Simulation summary

r2SCAN ΔSCF gives Ca on Ga's site next to interstitial F in wurtzite GaN in P63mc (charge -2, atom: F with 5 Ga at 1.99 to 2.59 Å, 1 Ca at 2.08 Å and 6 N at 2.33 to 2.56 Å, part of the defect) (remark: such values missed their lab check, which had only other elements) a core-level F 1s binding-energy shift (relative to F on N's site at charge +2) of -4.16 eV, an initial-state part of the F 1s shift (relative to F on N's site at charge +2) of -4.82 eV and a final-state (screening) part of the F 1s shift (relative to F on N's site at charge +2) of 0.66 eV.
PBEsol ΔSCF on r2SCAN+rVV10 geometries gives an F atom (in C5HF6O2; bonded to C; F-C 1.34 Å; one of 3 alike) of reacted hexafluoroacetylacetone (enol) (split into C5HF6O2 (on Hf) and H (on O)) on clean monoclinic HfO2(-111) surface (θ = 0.76 nm⁻²) (remark: not checked against measurements; other products may be lower) a core-level F 1s binding-energy shift (relative to F bonded to C in gaseous Hhfac, F-C 1.35 Å) of -0.95 eV.
r2SCAN ΔSCF on r2SCAN+rVV10 geometries gives an F atom (bonded to B, and to Zn of the surface; one of 2 alike) of intact adsorbed BF3 on hydroxylated wurtzite ZnO(0001) (5.6 bridging OH/nm²) (θ = 0.92 nm⁻²) (remark: not checked against measurements; the slab has an unscreened polarization field; a bond of the surface opens) a core-level F 1s binding-energy shift (relative to F bonded to B in gaseous BF3) of -5.47 eV, an initial-state part of the F 1s shift (relative to F bonded to B in gaseous BF3) of -3.17 eV and a final-state (screening) part of the F 1s shift (relative to F bonded to B in gaseous BF3) of -2.30 eV.
r2SCAN ΔSCF on r2SCAN+rVV10 geometries predicts that an F atom (in a molecule with no bond to the surface; bonded to Cl) of intact adsorbed ClF3 on Si(100)-(2×1), with one OH and one H on each dimer, and every OH on the same side of the row (coverage 0.85 per nm²) (remark: not checked against measurements; the surface is metastable, as it has a lower form; at best metastable, as a reacted form is lower; less sure, as electrons probably drifted into a level that the hole pulls down; a charge-transfer final state, so the main line may lie higher) has a core-level F 1s binding-energy shift (relative to F bonded to Cl in gaseous ClF3, 1.61 Å from its heavy neighbour) of -5.69 eV and a final-state (screening) part of the F 1s shift (relative to F bonded to Cl in gaseous ClF3, 1.61 Å from its heavy neighbour) of -4.11 eV.
PBEsol ΔSCF on r2SCAN+rVV10 geometries gives an F atom (in C5HF6O2, which has no bond to the surface; bonded to C; one of 6 alike) of reacted hexafluoroacetylacetone (enol) (split into C5HF6O2 (with no bond to the surface) and H (on N)) on β-Si3N4(0001) (6.0 NH2/nm², 6.0 NH/nm²) (θ = 0.67 nm⁻²) (remark: not checked against measurements; other products may be lower) a core-level F 1s binding-energy shift (relative to F bonded to C in gaseous Hhfac, a mean over 6 such atoms) of -2.46 eV.
HSE06 ΔSCF on r2SCAN geometries gives the F_O–Ge_La center in hexagonal La2O3 (charge +2, on the O site with 6 La at 2.73 Å, atom: F with 5 La at 2.54 to 2.88 Å and 6 O at 2.94 to 3.22 Å, part of the defect) (remark: such values missed their lab check, which had only other elements) a core-level F 1s binding-energy shift (relative to F on O's site at charge +1) of -0.29 eV.